{"compound": "otherwise hydrogen-covered 4H-SiC(0001)", "system": "reaction H(g) + SiH3* → SiH2* + H2(g) (abstraction by a radical) at a surface Si atom, co-adsorbed H on an adjacent Si, slab supercell with 0.98 nm² surface area per side", "method": "ωB97M-V//r2SCAN+rVV10", "remark": "not checked against measurements", "adsorption energy before reaction (negative if bound) [eV]": -0.01, "reaction energy (from the separated reactants to the separated products) [eV]": -0.74, "reaction energy (from the separated reactants to the adsorbed products, before desorption) [eV]": -0.79, "desorption energy of the gaseous product [eV]": 0.05}
{"compound": "clean InAs (110) facet", "system": "reaction SiH4(g) → SiH3* + H* (dissociative adsorption; SiH3 goes to the As atom and H to the In atom) at two bonded surface atoms (bare In and bare As), A = 1.57 nm² per surface cell", "method": "r2SCAN+rVV10", "remark": "not checked against measurements", "adsorption energy before reaction (negative if bound) [eV]": -0.32, "reaction energy (from the separated reactants to the product) [eV]": 0.64, "reaction energy (from the separated reactants to the product, at the best site found) [eV]": -0.45}
{"compound": "α-cristobalite SiO2(101) with 4.9 single silanols per nm²", "system": "reaction O-H* + Mn(iPr-amd)2 → O-Mn(iPr-amd)* + HiPr-amd (first ligand exchange; iPr-amd = N,N'-diisopropylacetamidinato), 1.63 nm² cell", "method": "rev-vdW-DF2//r2SCAN+rVV10", "remark": "not checked against measurements", "adsorption energy before reaction (negative if bound) [eV]": -1.08}
{"compound": "β-Si3N4(0001) at surface densities of 6.0 F nm⁻² and 6.0 NH nm⁻²", "system": "etch step (*N)2(*NH)SiF + HF(g) → (*N)(*NH)SiF2 + *NH (HF breaking the Si-N back bond (to *N)), simulation cell of 1.50 nm²", "method": "HSE06-D3(BJ)//r2SCAN+rVV10", "remark": "not checked against measurements", "adsorption energy before reaction (negative if bound) [eV]": -0.16}
{"compound": "bare Si(001) slab with 2×1 surface periodicity", "system": "reaction B(CH3)3(g) → B(CH3)2* + CH3* (dissociative adsorption; the two halves go to the two atoms of one dimer) at whichever two nearby dimer atoms give the lowest path (bare Si and bare Si), in-plane supercell area of 2.36 nm²", "method": "r2SCAN+rVV10", "remark": "not checked against measurements", "adsorption energy before reaction (negative if bound) [eV]": -0.60, "reaction energy (from the separated reactants to the product) [eV]": -2.17}
{"compound": "otherwise H-terminated Ge(001)-(2×1)", "system": "reaction H2O(g) → OH* + H* (dissociative adsorption; OH goes to the Sn atom and H to the Ge atom) at the two atoms of one dimer (bare Ge and bare Sn), A = 2.56 nm² per surface cell", "method": "RPBE//r2SCAN+rVV10", "remark": "not checked against measurements", "adsorption energy before reaction (negative if bound) [eV]": -0.21, "reaction energy (from the separated reactants to the product) [eV]": -0.42}
{"compound": "clean (100) surface of TiN", "system": "reaction InMe3 → InMe2* + Me* (dissociative adsorption), A = 1.16 nm² per surface cell", "method": "rev-vdW-DF2//r2SCAN+rVV10", "remark": "not checked against measurements", "adsorption energy before reaction (negative if bound) [eV]": -1.13, "reaction energy (from the separated reactants to the product) [eV]": -0.56, "reaction energy (from the separated reactants to the product, at the best site found) [eV]": -0.76}
{"compound": "clean (11-20) AlN", "system": "reaction N2H4(g) → N2H3* + H* (dissociative adsorption; N2H3 goes to the Al atom and H to the N atom) at two bonded surface atoms (bare Al and bare N), in-plane supercell area of 1.07 nm²", "method": "HSE06-D3(BJ)//r2SCAN+rVV10", "remark": "not checked against measurements", "adsorption energy before reaction (negative if bound) [eV]": -2.49, "reaction energy (from the separated reactants to the product) [eV]": -2.02, "reaction energy (from the separated reactants to the product, at the best site found) [eV]": -2.46}